Calculated properties

DFT (PBE) gives the (110) surface of lanthanum diantimonide (LaSb$_2$) in #64 (t$_{film}$ = 6.7 Å) a surface energy of 0.62 J/m2.
PET-OMat-S (machine-learned potential) predicts that MgCdZnTe$_3$ (11$\bar{2}$0) in #156 (t$_{film}$ = 9.1 Å) has a surface energy of 0.22 J/m2.
MACE-MPA-0 (machine-learned potential) predicts that TiRuO$_4$ (100) in #113 (t$_{film}$ = 9.3 Å) has a surface energy of 0.92 J/m2.
DFT (PBE) gives the (001) surface of Ni3In2Bi2 in C2/m (10.5 Å film) a surface energy of 0.51 J/m2.
SevenNet-l3i5 (machine-learned potential) predicts that Pb$_2$SSe (11$\bar{2}$0) in #166 (t$_{film}$ = 4.2 Å) has a surface energy of 0.16 J/m2.
r2SCAN+rVV10 predicts that RuC$_2$ (100) in #59 (t$_{film}$ = 5.1 Å) (remark: doubtful: it includes the strain energy of another functional's geometry) has a surface energy of 3.39 J/m2.
PW91 gives rhombohedral germanium telluride (11$\bar{2}$0) (t$_{film}$ = 10.4 Å) (remark: doubtful: it includes the strain energy of another functional's geometry) a surface energy of 0.27 J/m2.
DFT (PBEsol) predicts that C40 tantalum disilicide (0001) (t$_{film}$ = 8.7 Å) has a surface energy of 2.60 J/m2.
PET-OMat-S (machine-learned potential) gives Cr$_2$SbTe (11$\bar{2}$0) in #187 (t$_{film}$ = 8.0 Å) a surface energy of 0.63 J/m2.
DFT (r2SCAN) gives the (100) surface of Os4Cd3Si3 in C2/m (7.0 Å film) a surface energy of 1.38 J/m2.
DFT (PBEsol) predicts that beta-ruthenium tetraphosphide (001) in #2 (t$_{film}$ = 4.7 Å) has a surface energy of 1.62 J/m2.
DFT-LDA predicts that ReSTe (001) in #216 (t$_{film}$ = 15.3 Å) (remark: doubtful: it includes the strain energy of another functional's geometry) has a surface energy of 0.76 J/m2.
DFT-LDA predicts that InGaAsP (11$\bar{2}$0) in #156 (t$_{film}$ = 6.2 Å) (remark: doubtful: it includes the strain energy of another functional's geometry) has a surface energy of 0.73 J/m2.
PET-OMAD-S+D3(BJ) (machine-learned potential) predicts that YScInN$_3$ (11$\bar{2}$0) in #156 (t$_{film}$ = 5.0 Å) has a surface energy of 2.84 J/m2.
PET-MAD-S 1.6 (machine-learned potential) gives Ta$_2$Co (101) in #140 (t$_{film}$ = 3.9 Å) a surface energy of 2.93 J/m2.
PBE+D3(BJ) predicts that BiSb$_3$Se$_3$Te$_3$ (010) in #8 (t$_{film}$ = 8.3 Å) (remark: doubtful: it includes the strain energy of another functional's geometry) has a surface energy of 0.60 J/m2.
DFT (PBEsol) gives the (100) surface of CoPdSi2 in P21 (13.8 Å film) a surface energy of 1.12 J/m2.
DFT (PBEsol) gives Zr$_2$PtNi (010) in #38 (t$_{film}$ = 10.1 Å) a surface energy of 2.04 J/m2.
EAM (force field) predicts that CoNi$_2$Cu$_2$ (110) in #139 (t$_{film}$ = 3.5 Å) has a surface energy of 1.81 J/m2.
PET-MAD-S 1.6+D3(BJ) (machine-learned potential) gives anti-CdCl2-type cesium oxide (11$\bar{2}$0) in #166 (t$_{film}$ = 8.2 Å) a surface energy of 0.32 J/m2.
PET-OMat-S (machine-learned potential) predicts that the (110) surface of NiCuAl2 in P4/mmm (4.1 Å film) has a surface energy of 1.28 J/m2.
DFT (PBE) predicts that Cs$_2$ZrPAs (100) in #71 (t$_{film}$ = 7.8 Å) has a surface energy of 0.25 J/m2.
SevenNet-0 (machine-learned potential) gives the (001) surface of bismuth phosphate (BiPO$_4$) in #63 (t$_{film}$ = 14.4 Å) a surface energy of 0.30 J/m2.
PET-MAD-S 1.6+D3(BJ) (machine-learned potential) gives InGaP$_2$ (11$\bar{2}$0) in #156 (t$_{film}$ = 8.0 Å) a surface energy of 0.78 J/m2.